harmonic transition-state theory on rev-vdW-DF2 run on the reaction Al(C2H5)2(EtCp)* → Al(C2H5)(EtCp)* + C2H5* on Al/Ni-terminated NiAl(110) (remark: this method missed its lab check on barriers; a bond is so stretched that an adsorbate may be little more than its pieces; the path may not begin at the reactant's pose) finished: lg(k_fwd/s⁻¹) at 200 °C = 9.6, lg(k_fwd/s⁻¹) at 300 °C = 10.0, lg(k_fwd/s⁻¹) at 400 °C = 10.4
harmonic transition-state theory on rev-vdW-DF2 run on reaction Ru(EtCp)* + H* → Ru* + EtCpH* on Ru(10-11), EtCpH: 1-ethylcyclopentadiene (remark: this method missed its lab check on barriers; the saddle is only one stage's, and another may be higher; DFT didn't follow the whole path) finished: log10 k_fwd (s⁻¹ per site, unit coverages) at 200 °C = -12.6, log10 k_fwd (s⁻¹ per site, unit coverages) at 300 °C = -8.4, log10 k_fwd (s⁻¹ per site, unit coverages) at 400 °C = -5.4, base-10 logarithm of the per-site reverse rate constant in s⁻¹ at 300 °C and unit coverages = -2.7
harmonic transition-state theory on rev-vdW-DF2 run on CCCHO* → CHCC* + O* on Rh(211) (remark: this method missed its lab check on barriers) finished: lg(k_fwd/s⁻¹) at 200 °C = 2.3, lg(k_fwd/s⁻¹) at 300 °C = 4.1, lg(k_fwd/s⁻¹) at 400 °C = 5.4, base-10 logarithm of the per-site reverse rate constant in s⁻¹ at 300 °C and unit coverages = 2.2
harmonic transition-state theory on RPBE//rev-vdW-DF2 run on SiH₂Cl* → SiHCl* + H* on Mo(111) (remark: only an estimate, as no saddle converged; a reactant or product has no intact minimum; further bonds break past the saddle) finished: lg(k_fwd/s⁻¹) at 200 °C = 11.4, lg(k_fwd/s⁻¹) at 300 °C = 11.7, lg(k_fwd/s⁻¹) at 400 °C = 12.0
harmonic transition-state theory on r2SCAN+rVV10//rev-vdW-DF2 run on the reaction CH3CH(CH3)OH* → CH3CH(CH3)O* + H* on Si-terminated C49-TiSi2(021) (axes a < c < b) (remark: the same calculation in rev-vdW-DF2 missed its lab check on barriers) finished: lg(k_fwd/s⁻¹) at 200 °C = 10.1, lg(k_fwd/s⁻¹) at 300 °C = 10.5, lg(k_fwd/s⁻¹) at 400 °C = 10.8, base-10 logarithm of the per-site reverse rate constant in s⁻¹ at 300 °C and unit coverages = -3.8, log10 of the reactive uptake coefficient per gas-surface collision at T = 300 °C = -0.4
harmonic transition-state theory on RPBE//rev-vdW-DF2 run on NH₂* → NH* + H* on Ir(111) finished: lg(k_fwd/s⁻¹) at 200 °C = 2.9, lg(k_fwd/s⁻¹) at 300 °C = 4.7, lg(k_fwd/s⁻¹) at 400 °C = 6.0, base-10 logarithm of the per-site reverse rate constant in s⁻¹ at 300 °C and unit coverages = 2.1
harmonic transition-state theory on RPBE//rev-vdW-DF2 run on conversion of the ring species cyclo[C(CCH₂)CHCHCHCH]* to cyclo[C(CCH)CHCHCHCH]* with release of H* onto Al/Ir-terminated IrAl(110) finished: lg(k_fwd/s⁻¹) at 200 °C = 5.9, lg(k_fwd/s⁻¹) at 300 °C = 7.1, lg(k_fwd/s⁻¹) at 400 °C = 8.0, base-10 logarithm of the per-site reverse rate constant in s⁻¹ at 300 °C and unit coverages = 3.5, log10 of the reactive uptake coefficient per gas-surface collision at T = 300 °C = -2.0
harmonic transition-state theory on RPBE//rev-vdW-DF2 run on elementary step AlH(CH₃)₂Cl* → AlH(CH₃)Cl* + CH₃* on Al₃Sc(111) with mixed Al/Sc termination finished: lg(k_fwd/s⁻¹) at 200 °C = 2.2, lg(k_fwd/s⁻¹) at 300 °C = 4.0, lg(k_fwd/s⁻¹) at 400 °C = 5.2, base-10 logarithm of the per-site reverse rate constant in s⁻¹ at 300 °C and unit coverages = 5.3
harmonic transition-state theory on rev-vdW-DF2 run on the reaction SiCl2N(CH3)2* → N(CH3)2* + SiCl2* on Si-terminated tetragonal MoSi2(112) (remark: this method missed its lab check on barriers) finished: lg(k_fwd/s⁻¹) at 200 °C = 9.2, lg(k_fwd/s⁻¹) at 300 °C = 9.9, lg(k_fwd/s⁻¹) at 400 °C = 10.4, base-10 logarithm of the per-site reverse rate constant in s⁻¹ at 300 °C and unit coverages = 9.9